Simulation summary

Formula & Case & Functional & Remark & Result \\
\hline
initially clean (100) surface of cubic TaN after 1.3 N per nm² were each replaced by 3 Cl & simulation cell with a 0.77 nm² cross-section parallel to the surface & r²SCAN+rVV10 & r2SCAN+rVV10's magnetism here may be an artefact; the starting surface has a lower form & mean net atomic charge (Bader) before modification, surface Ta that gains 1 added Cl neighbors 1.90 e; post-modification mean Bader charge of surface Ta bound to 1 added Cl 1.99 e; mean interatomic distance, prior to modification, along the Ta–N back bonds that stay intact, for surface Ta binding 1 added Cl 2.186 Å; mean bond distance from surface Ta carrying 1 added Cl to its back-bonded N neighbors, intact bonds, after modification 2.200 Å \\
Cl-covered InP(110) at a coverage of 16.3 Cl atoms/nm², starting from the clean surface & simulation cell with a 1.47 nm² cross-section parallel to the surface & r²SCAN+rVV10 & a rebuilt layer, which a real surface needn't reach & mean net atomic charge (Bader) before modification, surface In that gains 1 added Cl neighbors 0.93 e; post-modification mean Bader charge of surface In bound to 1 added Cl 1.11 e; mean interatomic distance, prior to modification, along the In–P back bonds that stay intact, for surface In binding 1 added Cl 2.563 Å; mean bond distance from surface In carrying 1 added Cl to its back-bonded P neighbors, intact bonds, after modification 2.521 Å \\
Cl-exchanged α-cristobalite SiO$_2$(101) (initially 4.9 single silanols per nm², 4.9 OH per nm² replaced by Cl) & simulation cell with a 1.63 nm² cross-section parallel to the surface & r²SCAN+rVV10 & - & mean net atomic charge (Bader) before modification, surface Si that gains 1 added Cl neighbors 3.35 e; post-modification mean Bader charge of surface Si bound to 1 added Cl 3.30 e; mean interatomic distance, prior to modification, along the Si–O back bonds that stay intact, for surface Si binding 1 added Cl 1.618 Å; mean bond distance from surface Si carrying 1 added Cl to its back-bonded O neighbors, intact bonds, after modification 1.613 Å \\
amorphous HfO$_2$ with 7.5 HBr nm⁻² adsorbed on the clean surface & simulation cell with a 1.20 nm² cross-section parallel to the surface & r²SCAN+rVV10 & a rebuilt layer, which a real surface needn't reach; one patch of a glass that a learned potential made & mean net atomic charge (Bader) before modification, surface Hf that gains 1 added Br neighbors 2.65 e; post-modification mean Bader charge of surface Hf bound to 1 added Br 2.66 e; mean interatomic distance, prior to modification, along the Hf–O back bonds that stay intact, for surface Hf binding 1 added Br 2.078 Å; mean bond distance from surface Hf carrying 1 added Br to its back-bonded O neighbors, intact bonds, after modification 2.122 Å \\
(100)-(2×1) Si$_{0.5}$Ge$_{0.5}$ with a single H on each dimer atom, having adsorbed 3.3 HF per nm² & simulation cell with a 1.23 nm² cross-section parallel to the surface & r²SCAN+rVV10 & a rebuilt layer, which a real surface needn't reach; one random arrangement of the alloy & average Bader atomic charge before the modification, for lifted surface Si bonded to 3 of the added F 0.76 e; post-modification mean Bader charge, lifted surface Si bonded to 3 added F 2.55 e \\
initially bare Al(110), after adsorbing 2.2 I per nm² & 0.90 nm² cell & r²SCAN+rVV10 & - & mean net atomic charge (Bader) before modification, surface Al that gains 1 added I neighbors -0.07 e; post-modification mean Bader charge of surface Al bound to 1 added I 0.26 e; mean Al–Al back-bond length before modification, for back bonds that stay intact, surface Al bonded to 1 of the added I 2.789 Å; average length of the unbroken Al–Al back bonds after surface modification, for surface Al atoms with 1 added I attached 2.804 Å \\
initially bare α-MoO3(010), after adsorbing 10.8 HF per nm² & 1.29 nm² cell & r²SCAN+rVV10 & a rebuilt layer, which a real surface needn't reach; the slab may be too thin & mean net atomic charge (Bader) before modification, surface Mo that gains 1 added F neighbors 2.80 e; post-modification mean Bader charge of surface Mo bound to 1 added F 2.90 e; mean interatomic distance, prior to modification, along the Mo–O back bonds that stay intact, for surface Mo binding 1 added F 1.876 Å; mean bond distance from surface Mo carrying 1 added F to its back-bonded O neighbors, intact bonds, after modification 1.847 Å \\
Mo(110) slab, initially bare, with N surface coverage of 1.2 atoms per square nanometre & simulation cell with a 0.84 nm² cross-section parallel to the surface & r²SCAN+rVV10 & - & mean net atomic charge (Bader) before modification, surface Mo that gains 1 added N neighbors -0.07 e; post-modification mean Bader charge of surface Mo bound to 1 added N 0.40 e; mean Mo–Mo back-bond length before modification, for back bonds that stay intact, surface Mo bonded to 1 of the added N 2.695 Å; average length of the unbroken Mo–Mo back bonds after surface modification, for surface Mo atoms with 1 added N attached 2.724 Å \\
HF/GaN(10-10) (4.1 molecules nm⁻² adsorbed on the clean surface) & simulation cell with a 0.99 nm² cross-section parallel to the surface & r²SCAN+rVV10 & - & mean net atomic charge (Bader) before modification, surface Ga that gains 1 added F neighbors 1.55 e; post-modification mean Bader charge of surface Ga bound to 1 added F 1.80 e; mean interatomic distance, prior to modification, along the Ga–N back bonds that stay intact, for surface Ga binding 1 added F 1.867 Å; mean bond distance from surface Ga carrying 1 added F to its back-bonded N neighbors, intact bonds, after modification 1.935 Å \\
initially unpassivated, dimerized silicon (100) in the buckled p(2×2) structure, after taking up 3.4 HF per nm² by adsorption & simulation cell with a 1.18 nm² cross-section parallel to the surface & r²SCAN+rVV10 & - & mean net atomic charge (Bader) before modification, surface Si that gains 1 added F neighbors 0.32 e; post-modification mean Bader charge of surface Si bound to 1 added F 0.83 e; mean Si–Si back-bond length before modification, for back bonds that stay intact, surface Si bonded to 1 of the added F 2.369 Å; average length of the unbroken Si–Si back bonds after surface modification, for surface Si atoms with 1 added F attached 2.375 Å \\
Cu(111) slab, initially bare, with Cl surface coverage of 13.7 atoms per square nanometre & simulation cell with a 0.66 nm² cross-section parallel to the surface & r²SCAN+rVV10 & a rebuilt layer, which a real surface needn't reach & mean net atomic charge (Bader) before modification, surface Cu that gains 1 added Cl neighbors -0.01 e; post-modification mean Bader charge of surface Cu bound to 1 added Cl 0.20 e; mean Cu–Cu back-bond length before modification, for back bonds that stay intact, surface Cu bonded to 1 of the added Cl 2.513 Å; average length of the unbroken Cu–Cu back bonds after surface modification, for surface Cu atoms with 1 added Cl attached 2.512 Å \\
OH-terminated a-Al$_2$O$_3$ with 7.2 HCl/nm² adsorbed (rearranged structure) & simulation cell with a 1.11 nm² cross-section parallel to the surface & r²SCAN+rVV10 & a rebuilt layer, which a real surface needn't reach; one patch of a glass that a learned potential made & mean net atomic charge (Bader) before modification, surface O that gains 1 added H neighbors -1.62 e; post-modification mean Bader charge of surface O bound to 1 added H -1.47 e; mean interatomic distance, prior to modification, along the O–Al back bonds that stay intact, for surface O binding 1 added H 1.828 Å; mean bond distance from surface O carrying 1 added H to its back-bonded Al neighbors, intact bonds, after modification 1.821 Å \\
HCl-dosed β-Si$_3$N$_4$(0001) with 6.0 nm⁻² NH$_2$ and 6.0 nm⁻² NH, at HCl coverage 2.7 nm⁻² & simulation cell with a 1.50 nm² cross-section parallel to the surface & r²SCAN+rVV10 & - & mean net atomic charge (Bader) before modification, surface Si that gains 1 added Cl neighbors 3.22 e; post-modification mean Bader charge of surface Si bound to 1 added Cl 3.17 e; mean interatomic distance, prior to modification, along the Si–N back bonds that stay intact, for surface Si binding 1 added Cl 1.724 Å; mean bond distance from surface Si carrying 1 added Cl to its back-bonded N neighbors, intact bonds, after modification 1.717 Å \\
HF/MgO(100) (8.5 molecules nm⁻² adsorbed on the clean surface) & simulation cell with a 1.41 nm² cross-section parallel to the surface & r²SCAN+rVV10 & a rebuilt layer, which a real surface needn't reach & mean net atomic charge (Bader) before modification, surface Mg that gains 1 added F neighbors 1.74 e; post-modification mean Bader charge of surface Mg bound to 1 added F 1.75 e; mean interatomic distance, prior to modification, along the Mg–O back bonds that stay intact, for surface Mg binding 1 added F 2.098 Å; mean bond distance from surface Mg carrying 1 added F to its back-bonded O neighbors, intact bonds, after modification 2.104 Å \\
initially unpassivated, dimerized germanium (100) in the buckled p(2×2) structure, after taking up 3.1 HBr per nm² by adsorption & simulation cell with a 1.28 nm² cross-section parallel to the surface & r²SCAN+rVV10 & - & mean net atomic charge (Bader) before modification, surface Ge that gains 1 added Br neighbors 0.10 e; post-modification mean Bader charge of surface Ge bound to 1 added Br 0.38 e; mean Ge–Ge back-bond length before modification, for back bonds that stay intact, surface Ge bonded to 1 of the added Br 2.529 Å; average length of the unbroken Ge–Ge back bonds after surface modification, for surface Ge atoms with 1 added Br attached 2.469 Å \\
AlN(10-10), with one F on each top Al and one H on each top N, after replacing 2.2 N per nm² by 3 F each & simulation cell with a 0.93 nm² cross-section parallel to the surface & r²SCAN+rVV10 & a rebuilt layer, which a real surface needn't reach & mean net atomic charge (Bader) before modification, surface Al that gains 1 added F neighbors 2.51 e; post-modification mean Bader charge of surface Al bound to 1 added F 2.54 e; mean interatomic distance, prior to modification, along the Al–N back bonds that stay intact, for surface Al binding 1 added F 1.888 Å; mean bond distance from surface Al carrying 1 added F to its back-bonded N neighbors, intact bonds, after modification 1.870 Å \\
fluorinated (110) face of rutile-phase SnO$_2$ with, per square nanometer, 4.7 terminal and 4.7 bridging fluorine atoms and an additional 6.2 adsorbed HF & simulation cell with a 1.29 nm² cross-section parallel to the surface & r²SCAN+rVV10 & a rebuilt layer, which a real surface needn't reach; sensitive to the slab's thickness & average Bader atomic charge before the modification, for lifted surface Sn bonded to 3 of the added F 2.68 e; post-modification mean Bader charge, lifted surface Sn bonded to 3 added F 2.79 e; mean length of the intact back bonds to F, O before the modification (lifted surface Sn bonded to 3 F of the added atoms) 2.058 Å; mean length of the intact back bonds to F, O after the modification (lifted surface Sn bonded to 3 F of the added atoms) 2.076 Å \\
surface of amorphous InGaZnO$_4$, initially clean, on which O atoms at an areal density of 6.0 nm⁻² have each been replaced with 2 Cl & simulation cell with a 1.16 nm² cross-section parallel to the surface & r²SCAN+rVV10 & a rebuilt layer, which a real surface needn't reach; one patch of a glass that a learned potential made & mean net atomic charge (Bader) before modification, surface Zn that gains 2 added Cl neighbors 1.29 e; post-modification mean Bader charge of surface Zn bound to 2 added Cl 1.26 e; mean interatomic distance, prior to modification, along the Zn–O back bonds that stay intact, for surface Zn binding 2 added Cl 1.983 Å; mean bond distance from surface Zn carrying 2 added Cl to its back-bonded O neighbors, intact bonds, after modification 1.926 Å \\
initially bare RuAl(110), after adsorbing 8.0 Cl per nm² & 1.00 nm² cell & r²SCAN+rVV10 & r2SCAN+rVV10's magnetism here may be an artefact & mean net atomic charge (Bader) before modification, surface Al that gains 1 added Cl neighbors 1.72 e; post-modification mean Bader charge of surface Al bound to 1 added Cl 2.10 e; mean interatomic distance, prior to modification, along the Al–Ru back bonds that stay intact, for surface Al binding 1 added Cl 2.574 Å; mean bond distance from surface Al carrying 1 added Cl to its back-bonded Ru neighbors, intact bonds, after modification 2.551 Å \\
Ir(111) slab, initially bare, with Br surface coverage of 1.3 atoms per square nanometre & simulation cell with a 0.76 nm² cross-section parallel to the surface & r²SCAN+rVV10 & - & mean net atomic charge (Bader) before modification, surface Ir that gains 1 added Br neighbors -0.07 e; post-modification mean Bader charge of surface Ir bound to 1 added Br 0.01 e; mean Ir–Ir back-bond length before modification, for back bonds that stay intact, surface Ir bonded to 1 of the added Br 2.699 Å; average length of the unbroken Ir–Ir back bonds after surface modification, for surface Ir atoms with 1 added Br attached 2.722 Å \\
initially bare m-ZrO$_2$(-111) at an oxygen replacement density of 5.3 nm⁻², with 2 Br taking the place of each O & simulation cell with a 1.33 nm² cross-section parallel to the surface & r²SCAN+rVV10 & a rebuilt layer, which a real surface needn't reach & mean net atomic charge (Bader) before modification, surface Zr that gains 1 added Br neighbors 2.67 e; post-modification mean Bader charge of surface Zr bound to 1 added Br 2.64 e; mean interatomic distance, prior to modification, along the Zr–O back bonds that stay intact, for surface Zr binding 1 added Br 2.160 Å; mean bond distance from surface Zr carrying 1 added Br to its back-bonded O neighbors, intact bonds, after modification 2.146 Å \\
initially bare CoSi2(111), ending in a Si-Co-Si trilayer, after adsorbing 16.4 H per nm² & simulation cell with a 1.10 nm² cross-section parallel to the surface & r²SCAN+rVV10 & - & mean net atomic charge (Bader) before modification, surface Co that gains 1 added H neighbors -1.02 e; post-modification mean Bader charge of surface Co bound to 1 added H -1.08 e; mean interatomic distance, prior to modification, along the Co–Si back bonds that stay intact, for surface Co binding 1 added H 2.287 Å; mean bond distance from surface Co carrying 1 added H to its back-bonded Si neighbors, intact bonds, after modification 2.282 Å \\
Br-substituted, initially bare wurtzite ZnO(10-10) (1.5 O nm⁻² removed, 2 Br added per O removed) & simulation cell with a 1.34 nm² cross-section parallel to the surface & r²SCAN+rVV10 & - & mean net atomic charge (Bader) before modification, surface Zn that gains 1 added Br neighbors 1.27 e; post-modification mean Bader charge of surface Zn bound to 1 added Br 1.24 e; mean interatomic distance, prior to modification, along the Zn–O back bonds that stay intact, for surface Zn binding 1 added Br 1.946 Å; mean bond distance from surface Zn carrying 1 added Br to its back-bonded O neighbors, intact bonds, after modification 1.943 Å \\
hydroxylated β-Ga$_2$O$_3$(010) surface (5.8 terminal OH nm⁻², 5.8 bridging OH nm⁻²) after substitution of Cl for 0.7 OH nm⁻² & simulation cell with a 1.37 nm² cross-section parallel to the surface & r²SCAN+rVV10 & - & mean net atomic charge (Bader) before modification, surface Ga that gains 1 added Cl neighbors 2.00 e; post-modification mean Bader charge of surface Ga bound to 1 added Cl 1.93 e; mean interatomic distance, prior to modification, along the Ga–O back bonds that stay intact, for surface Ga binding 1 added Cl 1.937 Å; mean bond distance from surface Ga carrying 1 added Cl to its back-bonded O neighbors, intact bonds, after modification 1.936 Å \\
hydroxylated anatase TiO$_2$(001) (4.7 nm⁻² terminal OH) with 3.1 nm⁻² adsorbed HF & simulation cell with a 1.28 nm² cross-section parallel to the surface & r²SCAN+rVV10 & - & average Bader atomic charge before the modification, for lifted surface O bonded to 1 of the added H -1.17 e; post-modification mean Bader charge, lifted surface O bonded to 1 added H -1.21 e \\
Ag(111) slab, initially bare, with I surface coverage of 6.9 atoms per square nanometre & simulation cell with a 0.86 nm² cross-section parallel to the surface & r²SCAN+rVV10 & a rebuilt layer, which a real surface needn't reach & average Bader atomic charge before the modification, for lifted surface Ag bonded to 3 of the added I -0.02 e; post-modification mean Bader charge, lifted surface Ag bonded to 3 added I 0.27 e; mean length before the modification step of the back bonds to silver that remain intact, at a lifted surface silver atom bonded to 3 of the added iodine atoms 2.882 Å; Ag–Ag distance following modification, averaged over the intact back bonds of a lifted surface Ag carrying 3 added I 2.878 Å \\
fluorinated In$_2$O$_3$(111) in the bixbyite structure, with 3.4 bridging F nm⁻², after replacing 2.3 O nm⁻² by 2 F each & simulation cell with a 1.78 nm² cross-section parallel to the surface & r²SCAN+rVV10 & a rebuilt layer, which a real surface needn't reach & mean net atomic charge (Bader) before modification, surface In that gains 1 added F neighbors 1.95 e; post-modification mean Bader charge of surface In bound to 1 added F 2.00 e; average length of intact back bonds to F and O before modification, for surface In that bonds to 1 added F 2.184 Å; average intact back-bond distance to F and O on the modified surface, for surface In coordinated by 1 added F 2.184 Å \\
initially bare NiAl(110), after adsorbing 17.3 Cl per nm² & 0.92 nm² cell & r²SCAN+rVV10 & a rebuilt layer, which a real surface needn't reach & average Bader atomic charge before the modification, for lifted surface Al bonded to 4 of the added Cl 1.51 e; post-modification mean Bader charge, lifted surface Al bonded to 4 added Cl 2.46 e \\
F-adsorbed monolayer MoS$_2$ at a coverage of 5.7 F nm⁻² & simulation cell with a 1.40 nm² cross-section parallel to the surface & r²SCAN+rVV10 & a rebuilt layer, which a real surface needn't reach; its electronic state is in doubt & mean net atomic charge (Bader) before modification, surface Mo that gains 1 added F neighbors 1.33 e; post-modification mean Bader charge of surface Mo bound to 1 added F 1.51 e; mean interatomic distance, prior to modification, along the Mo–S back bonds that stay intact, for surface Mo binding 1 added F 2.403 Å; mean bond distance from surface Mo carrying 1 added F to its back-bonded S neighbors, intact bonds, after modification 2.386 Å \\
Ru(10-10) slab, initially bare, with O surface coverage of 13.1 atoms per square nanometre & simulation cell with a 0.92 nm² cross-section parallel to the surface & r²SCAN+rVV10 & r2SCAN+rVV10's magnetism here may be an artefact & mean net atomic charge (Bader) before modification, surface Ru that gains 2 added O neighbors -0.04 e; post-modification mean Bader charge of surface Ru bound to 2 added O 0.60 e; mean Ru–Ru back-bond length before modification, for back bonds that stay intact, surface Ru bonded to 2 of the added O 2.635 Å; average length of the unbroken Ru–Ru back bonds after surface modification, for surface Ru atoms with 2 added O attached 2.713 Å \\
rearranged form of bare C54-TiSi2(001), after adsorbing 11.5 H per nm² & simulation cell with a 1.57 nm² cross-section parallel to the surface & r²SCAN+rVV10 & a rebuilt layer, which a real surface needn't reach & mean net atomic charge (Bader) before modification, surface Ti that gains 2 added H neighbors 1.23 e; post-modification mean Bader charge of surface Ti bound to 2 added H 1.30 e; bond distance before modification, averaged over the intact back bonds to the Si and Ti neighbors of surface Ti that goes on to bind 2 added H 2.644 Å; mean bond distance ⟨r⟩ after surface treatment for the surviving backbonds to Si and Ti of a surface Ti atom with 2 newly attached H 2.708 Å \\
Pt(111) slab, initially bare, with I surface coverage of 5.0 atoms per square nanometre & simulation cell with a 0.80 nm² cross-section parallel to the surface & r²SCAN+rVV10 & r2SCAN+rVV10's magnetism here may be an artefact & mean net atomic charge (Bader) before modification, surface Pt that gains 1 added I neighbors -0.05 e; post-modification mean Bader charge of surface Pt bound to 1 added I -0.03 e; mean Pt–Pt back-bond length before modification, for back bonds that stay intact, surface Pt bonded to 1 of the added I 2.782 Å; average length of the unbroken Pt–Pt back bonds after surface modification, for surface Pt atoms with 1 added I attached 2.781 Å \\